Simulation summary

According to DFT (r2SCAN), a (1 1 0)-oriented half-Heusler AsCdLi surface (top layer AsCdLi, then AsCdLi) has an outer atoms move out from slab middle (Li) of 0.04 Å, an outer atoms move out from slab middle (Cd) of -0.42 Å and an outer atoms move out from slab middle (As) of 0.14 Å.

According to hybrid DFT (HSE06), a (0 0 1)-oriented orthorhombic Al6Ba2O11 surface in Pnnm, no. 58 (top layer AlO2 (out of AlO4), then Ba4Al2O6, from the bulk band edges) has an ionization potential of 6.07 eV.

At the hybrid DFT (HSE06) level, a (1 0 1)-oriented orthorhombic Ag4Bi2O5 surface in Pnna, no. 52 (top layer BiO, then O, from the bulk band edges) shows an ionization potential of 5.59 eV.

At the hybrid DFT (HSE06) level, B_Si–V_Si in 4H-silicon carbide (remark: B_Si–v_Si(0) can rearrange into a lower defect; B_Si–v_Si can rearrange into a lower defect) shows a net spin moment (charge 0) of 1 μB.

At the r2SCAN+rVV10 level, a (0 0 1)-oriented orthorhombic C8H6Br2CdN4 surface in Cmcm, no. 63 (top layer Br, then CdC8N4H6) shows a surface energy of 0.24 J/m2.

At the DFT (r2SCAN) level, a single gallium impurity atom in orthorhombic ordered TiGe0.5Si1.5 in Pmmn, no. 59 (remark: it replaces Ge) shows a heat of solution at saturation of -0.25 eV and a change of volume of -0.3 Å³ per solute atom.

According to DFT (r2SCAN), the (001) surface of Pt5SnP in P4/mmm (ending in half a plane of P over 2 Pt) has a surface energy of 0.97 J/m2.

At the DFT (r2SCAN) level, a (11-20)-oriented rhombohedral Co3Mn4 surface in R-3, no. 148 (top layer half a layer of Mn, then MnCo) shows a moment within spheres of topmost atoms (Mn) of 4.06 μB and a moment within spheres of topmost atoms (Co) of 1.79 μB.

At the hybrid DFT (HSE06) level, the N_O defect in monoclinic BiCuO2 in P2_1/m, no. 11 (site 2e at 0.8 0.25 0.92) shows a transition level above valence band (0/-1) of 0.46 eV and a transition level below conduction band (0/-1) of 1.37 eV.

At the hybrid DFT (HSE06) level, B_Al–N_i in w-aluminum nitride shows a binding energy (positive if they attract) (B_Al(+1) + N_i(+2) → B_Al–N_i(+3)) of 1.74 eV, a binding energy (positive if they attract) (B_Al(+1) + N_i(+1) → B_Al–N_i(+2)) of 1.88 eV, a binding energy (positive if they attract) (B_Al(0) + N_i(+1) → B_Al–N_i(+1)) of 1.15 eV, a binding energy (positive if they attract) (B_Al(0) + N_i(0) → B_Al–N_i(0)) of 1.74 eV and a binding energy (positive if they attract) (B_Al(0) + N_i(-1) → B_Al–N_i(-1)) of 1.70 eV.

According to r2SCAN+rVV10, a (1 0 3)-oriented tetragonal Bi2GaLa7N2 surface in I4/mmm, no. 139 (top layer La, then N, La, Bi, La and La and, on the other side, top layer Bi, then La, La, Ga and N) has a mean surface energy of 1.06 J/m² and a mean tensile surface stress averaged over directions of 1.0 N/m.

At the DFT (r2SCAN) level, the (011) surface of SrYCuSe2S in Cmcm (ending in Cu over Se, from the bulk band edges) shows an ionization potential of 5.45 eV.

At the r2SCAN+rVV10 level, a (1 1 0)-oriented tetragonal selenium(IV) oxide surface in P4_2/mbc, no. 135 (top layer half a layer of O, then half a layer of Se, half a layer of O, half a layer of Se, 2 O, half a layer of O and Se, from the bulk band edges) shows an ionization potential of 8.49 eV.

At the r2SCAN+rVV10 level, a (1 1 -1)-oriented monoclinic UH8C14O6 surface in C2/m, no. 12 (top layer H (out of H2C2), then O, H, C, HC2 (out of H2C2) and C) shows a surface energy of 0.44 J/m2.

At the DFT (r2SCAN) level, a chemically disordered alloy of (Ag0.1Cu0.9)2ZnSnS4 in I-42m, no. 121 shows a mean nearest neighbour distances (Ag–S) of 2.50 Å and a mean nearest neighbour distances (Cu–S) of 2.30 Å.

According to r2SCAN+rVV10, a (1 0 0)-oriented orthorhombic tetraindium tritelluride surface in Pnnm, no. 58 (top layer In, then InTe3) has a surface energy of 0.47 J/m2.

According to DFT (r2SCAN), a (01-12)-oriented rhombohedral F6NiRh surface in R-3, no. 148 (top layer half a layer of F, then 2 F and NiRh) has a filled surface states above valence top of 0.12 eV and a tensile surface stress averaged over directions of 0.4 N/m.

At the r2SCAN with HSE06 band edges level, the Eu_Zn defect in β-zinc diphosphate in C2/m, no. 12 shows a transition level above valence band (+1/0) of 3.36 eV and a transition level below conduction band (+1/0) of 2.57 eV.

According to r2SCAN+rVV10, GaSnSe3 in Cmc21 has an exfoliation energy of 16.2 meV/Å², an exfoliation energy of 42 meV/atom, a layer states at Fermi level of 0.25 per eV per atom, a layer work function of 5.28 eV and a layer thickness between outermost nuclei of 7.66 Å.

At the hybrid DFT (HSE06) level, a (0 1 0)-oriented orthorhombic ordered Sr1.5Ca0.5Ge surface in Ibam, no. 72 (top layer Sr, then Ge, from the bulk band edges) shows an ionization potential of 2.44 eV.

At the DFT (r2SCAN) level, tetragonal P2Rh3 in P-4m2, no. 115 shows a formation energy of -0.76 eV/atom.

According to DFT (r2SCAN), a (0 1 0)-oriented olivine-type sodium tetrachlorozincate surface (top layer half a layer of Na, then Cl, from the bulk band edges) has an ionization potential of 7.53 eV.

According to DFT (r2SCAN), a (1 0 0)-oriented cubic Ba2O9Ru3 surface in I23, no. 197 (top layer half a layer of Ba, then half a layer of O, half a layer of O, half a layer of Ba and RuO3) has a surface energy of 0.96 J/m2.

At the DFT (r2SCAN) level, CeSi2P6 in Cmc21 shows a magnetisation of 0.063 T.